DFT results

When the reaction [C2H3O2]* + Ru(acac)2(CO)2 → [C2H3O2]Ru(acac)2(CO)* + CO (Ru(acac)2(CO)2 = bis(acetylacetonato)dicarbonylruthenium) at a full inhibitor layer of acetic acid (bound by AcOH → C2H3O2* + ½ H2; 7.6 per nm²), less one molecule per cell, on Ru (0001), bare (lateral cell area: 1.57 nm²) is calculated with rev-vdW-DF2//r²SCAN+rVV10 (remark: not checked against measurements), the reaction energy (from the separated reactants to the adsorbed products) is 1.27 eV.

When the reaction [C4H9S]* + LaCp3 → C5H5* + [C4H9S]La(C5H5)2 (LaCp3 = tris(cyclopentadienyl)lanthanum) at a full inhibitor layer of butanethiol (bound by BuSH → C4H9S* + ½ H2; 5.6 per nm²) on clean TiN(100) surface (1.78 nm² slab cell, gas phase at 10 Pa) is calculated with transition-state theory on optB88-vdW//r²SCAN+rVV10 (remark: not checked against measurements; an inhibitor lifts off the surface, over an unknown barrier; from a constrained structure, not a true saddle; the reference layer relaxed to a lower form; with estimated vibrations), the Arrhenius activation energy of the reaction from the adsorbed state (250 °C) is 4.68 eV, the log10 of the rate constant of the reaction from the adsorbed state in s⁻¹ (250 °C) is -32.4 and the log10 of the reaction probability per collision (250 °C) is -42.4.

When MoCl5 adsorbed on a full inhibitor layer of butylphosphonic acid (bound by BuPO3H2 → PC4H10O3* + ½ H2; 5.2 per nm²), less one molecule per cell, on bare cubic TaN(100), distorted (1.54 nm² cell) is calculated with r²SCAN+rVV10 (remark: not checked against measurements; the adsorbed precursor is ionized, so this holds only at about one per cell; the ideal slab's distortion is peculiar to this cell; the reference layer relaxed to a lower form), the molecular adsorption energy (negative if bound) is -2.45 eV.

When H2 adsorbed on amorphous Si3N4 with 4.3 NH2 and 4.3 NH per nm², carrying the product of RuCpEt(CO)2 → RuC9H10O2* (with new covalent bonds) (1.16 nm² slab cell, gas phase at 10 Pa) is calculated with transition-state theory on HSE06-D3(BJ)//r²SCAN+rVV10 (remark: not checked against measurements; one patch of a glass that a learned potential made; the reference surface relaxed to a lower form; the slab has a lower form), the log10 of the equilibrium fractional coverage by the intact molecule, ignoring reactions (250 °C) is -7.7.

When the reaction Ru(tmm)(CO)3 → Ru(tmm)(CO)2* + CO (Ru(tmm)(CO)3 = tricarbonyl(trimethylenemethane)ruthenium) at a full inhibitor layer of (dimethylamino)trimethylsilane (bound by SiMe3(NMe2) → SiC3H9* + C2H6N*; 0.8 per nm²) on pristine amorphous HfO2 (lateral cell area: 1.19 nm²) is calculated with HSE06-D3(BJ)//r²SCAN+rVV10 (remark: not checked against measurements; one patch of a glass that a learned potential made), the transition-state energy (relative to the separated reactants) is 0.63 eV, the activation barrier (from the adsorbed state) is 1.75 eV, the shift of the transition-state energy by the inhibitor (inhibited less uninhibited surface, each at its best site) is 0.40 eV, the reaction energy (from the separated reactants to the adsorbed products) is 0.11 eV and the reaction energy (from the separated reactants to the separated products) is 0.32 eV.

When the reaction [C2H3O2]* + CoCp(CO)2 → [C2H3O2]Co(C5H5)(CO)* + CO (CoCp(CO)2 = dicarbonyl(cyclopentadienyl)cobalt) at a full inhibitor layer of acetic acid (bound by AcOH + OH* → C2H3O2* + H2O; 3.4 per nm²), less one molecule per cell, on amorphous SiO2 with 4.1×10¹⁴ OH/cm² (lateral cell area: 1.45 nm²) is calculated with rev-vdW-DF2//r²SCAN+rVV10 (remark: not checked against measurements; one patch of a glass that a learned potential made; the slab has a lower form), the reaction energy (from the separated reactants to the adsorbed products) is 1.03 eV.

When the reaction O-H* + Hf(NMe2)4 → O-Hf(NMe2)3* + HNMe2 (Hf(NMe2)4 = tetrakis(dimethylamido)hafnium) at a full inhibitor layer of butanethiol (bound by BuSH + OH* → C4H9S* + H2O; 5.5 per nm²), less one molecule per cell, on hydroxylated wurtzite ZnO(0001), with 5.6 bridging OH per nm² (1.44 nm² cell, gas at 10 Pa) is calculated with transition-state theory on r²SCAN+rVV10 (remark: not checked against measurements; a higher saddle may lie on the way; the polar slab has an unscreened field; with estimated vibrations), the log10 of the prefactor of the reaction from the adsorbed state in s⁻¹ (250 °C) is 7.7.

We ran optB88-vdW//r²SCAN+rVV10 on the reaction [C4H9S]* + AlEt3 → Et* + [C4H9S]AlEt2 (AlEt3 = triethylaluminium) at a full inhibitor layer of butanethiol (bound by BuSH → C4H9S* + ½ H2; 6.1 per nm²), less one molecule per cell, on W (110), bare (lateral cell area: 1.48 nm²) (remark: not checked against measurements; from a constrained structure, not a true saddle; the reference layer relaxed to a lower form) and found that its transition-state energy (relative to the separated reactants) is 0.83 eV.

When bis(cyclopentadienyl)dimethylhafnium adsorbed on a full inhibitor layer of butanethiol (bound by BuSH → C4H9S* + ½ H2; 6.1 per nm²), less one molecule per cell, on Cu (111), bare (1.48 nm² slab cell, gas phase at 10 Pa) is calculated with transition-state theory on rev-vdW-DF2//r²SCAN+rVV10 (remark: not checked against measurements; with estimated vibrations), the log10 of the equilibrium fractional coverage by the intact molecule, ignoring reactions (250 °C) is -9.9.

We ran transition-state theory on r²SCAN+rVV10 on MoCl5 adsorbed on a full inhibitor layer of (dimethylamino)trimethylsilane (bound by SiMe3(NMe2) + H* → SiC3H9* + C2H7N; 3.4 per nm²), less one molecule per cell, on Si(100)-(2×1) with one Si–OH and one Si–H per dimer and all Si–OH sites along the same edge of the row (1.18 nm² slab cell, gas phase at 10 Pa) (remark: not checked against measurements; an electron may have moved between the precursor and the surface; with estimated vibrations) and found that its log10 of the equilibrium fractional coverage by the intact molecule, ignoring reactions (400 °C) is -4.7.

When the reaction O-H* + HfCl4 → O-HfCl3* + HCl at a full inhibitor layer of aniline (bound by aniline + OH* → C6H6N* + H2O; 3.3 per nm²), less one molecule per cell, on hydroxylated hexagonal La2O3(0001), with 10.0 OH per nm² (1.20 nm² cell) is calculated with ωB97M-V//r²SCAN+rVV10 (remark: not checked against measurements; the slab has a lower form; the surface has many forms, and lower ones may exist), the reaction energy (from the separated reactants to the separated products) is -1.70 eV.

When the reaction [C12H28NSi]* + MoCl5 → Cl* + [C12H28NSi]MoCl4* at a full inhibitor layer of (dimethylamino)dimethyl(octyl)silane (bound by SiMe2(nOct)(NMe2) → SiC12H28N* + ½ H2; 2.6 per nm²) on Mo (110), bare (lateral cell area: 1.54 nm²) is calculated with rev-vdW-DF2//r²SCAN+rVV10 (remark: not checked against measurements), the reaction energy (from the separated reactants to the adsorbed products) is -1.21 eV.

We ran r²SCAN+rVV10 on the reaction [C4H9S]* + Hf(NMe2)4 → NMe2* + [C4H9S]Hf(NMe2)3 (Hf(NMe2)4 = tetrakis(dimethylamido)hafnium) at a full inhibitor layer of butanethiol (bound by BuSH → C4H9S* + H*; 2.5 per nm²), less one molecule per cell, on bare TiC(100) (1.21 nm² cell) (remark: not checked against measurements; from a constrained structure, not a true saddle) and found that its transition-state energy (relative to the separated reactants) is -0.58 eV.

We ran optB88-vdW//r²SCAN+rVV10 on the reaction [C6H6N]* + MoCl5 → Cl* + [C6H6N]MoCl4 at a full inhibitor layer of aniline (bound by aniline → C6H6N* + H*; 3.6 per nm²), less one molecule per cell, on clean CoSi2(111) terminated by a Si-Co-Si trilayer (lateral cell area: 1.10 nm²) (remark: not checked against measurements; from a constrained structure, not a true saddle) and found that its transition-state energy (relative to the separated reactants) is -1.83 eV and its activation barrier (from the adsorbed state) is 0.21 eV.

We ran transition-state theory on rev-vdW-DF2//r²SCAN+rVV10 on the reaction O-H* + MoO2Cl2 → O-MoO2Cl* + HCl at a full inhibitor layer of 3-hexyne (bound by hexyne + H* → C6H11*; 2.8 per nm²), less one molecule per cell, on wurtzite CoO(0001) with 5.7 bridging OH per nm² (a model of cobalt's native oxide) (1.40 nm² cell, gas at 10 Pa) (remark: not checked against measurements; this method nearly closes the oxide's gap; with estimated vibrations) and found that its Arrhenius activation energy of the reaction from the adsorbed state (400 °C) is 0.63 eV, its log10 of the rate constant of the reaction from the adsorbed state in s⁻¹ (400 °C) is 7.7 and its log10 of the reaction probability per collision (400 °C) is 0.0.

When the reaction MoO2Br* + H2 → MoHO2* + HBr on amorphous TiO2 with 4.1 OH per nm², carrying the product of O-H* + MoO2Br2 → O-MoO2Br* + HBr (1.46 nm² cell, gas at 10 Pa) is calculated with transition-state theory on r²SCAN+rVV10 (remark: not checked against measurements; one patch of a glass that a learned potential made; the precursor's own reaction is doubtful), the Arrhenius activation energy of the reaction from the adsorbed state (250 °C) is 1.16 eV, the log10 of the prefactor of the reaction from the adsorbed state in s⁻¹ (250 °C) is 9.7, the log10 of the rate constant of the reaction from the adsorbed state in s⁻¹ (250 °C) is -1.4, the log10 of the reverse rate constant in s⁻¹ (250 °C) is 9.3, the Arrhenius activation energy of desorption of the gaseous product (250 °C) is 0.37 eV and the log10 of the prefactor of desorption of the gaseous product in s⁻¹ (250 °C) is 14.9.